Simulation summary

- VTaMgO6 (Cm): rSCAN (remark: doubtful) average electron effective mass 2.48 m_e
- Cd3MgSe3Te (P3m1): HSE06 average electron effective mass 0.14 m_e
- Sn2MnTiSr6O14 (Amm2): HSE06 average electron effective mass 0.47 m_e
- Cs4Te3Se3 (P1): r²SCAN average electron effective mass 0.48 m_e
- Nb4Sr3Ba2O15 (P3m1): N12 average electron effective mass 0.87 m_e
- FrCuO (Cmcm): LDA average electron effective mass 1.17 m_e
- Cd2Al8Sb2AsP5Se2 (Pm): PBEsol (remark: doubtful) average electron effective mass 0.37 m_e
- La4N2SSe2 (C2/m): PBEsol average electron effective mass 0.76 m_e
- Sn8Se5S3 (P1): rev-vdW-DF2 average electron effective mass 0.20 m_e
- Be3Ba3AsP2H3 (R3): SCAN+rVV10 average electron effective mass 0.87 m_e
- Sn2S3Se (P-1), sheet, 2 layers: PBEsol+D3(BJ) average electron effective mass 0.34 m_e
- SnBi4SiO10 (Cm): r²SCAN average electron effective mass 0.68 m_e
- OsBaF6 (R-3m): r²SCAN+rVV10 (remark: doubtful) average electron effective mass 7.20 m_e
- SnTeS4 (C2/m), 2D sheet, 5 layers: r²SCAN+D3(BJ) (remark: doubtful) average electron effective mass 0.40 m_e
- VNbCa3O8 (Cm): r²SCAN (remark: doubtful) average electron effective mass 4.21 m_e
- HgAg2SiS4 (Pmn21): r²SCAN average electron effective mass 0.20 m_e
- alpha-zinc silicate: AM05+U average electron effective mass 0.39 m_e
- Ag2BeSiTeSe3 (P1): PBEsol average electron effective mass 0.13 m_e
- HgZn2CdSe3Te (Cm): TASK average electron effective mass 0.12 m_e
- CdAgCuSiS2Te2 (C2): PBEsol (remark: doubtful: the gap is so narrow that the bands may be inverted) average electron effective mass 0.12 m_e
- ScSCl (Pmmn): r²SCAN+D3(BJ) average electron effective mass 0.87 m_e
- Au2CsP (Cmcm): PBEsol (remark: doubtful) average electron effective mass 0.45 m_e
- SrBF5 (Amm2): r²SCAN average electron effective mass 0.56 m_e
- Al2GaPSb2 (Cm): r²SCAN+D3(BJ)-ATM average electron effective mass 0.25 m_e
- SnSi3Se8 (C2): PBEsol average electron effective mass 0.30 m_e
- Li2PdBr6 (P-31m): vdW-DF2 (remark: doubtful) average electron effective mass 2.09 m_e
- TiHfS4 (C2/m): r²SCAN+rVV10 (remark: doubtful) average electron effective mass 0.58 m_e
- Cd2PbSnBr4I4 (P-1): rVV10 (remark: doubtful: it relaxed to a cell whose proportions differ from the given one's by over 8%) average electron effective mass 0.32 m_e
- GaFeKH6 (C2): PBEsol average electron effective mass 1.23 m_e
- ReMoTaS6 (Cm): BEEF-vdW average electron effective mass 1.01 m_e
- CrSeI (P21/m), 2D sheet, 1 layer: HSE06 average electron effective mass 0.51 m_e
- Na2PdH6 (Fm-3m): r²SCAN-L average electron effective mass 0.45 m_e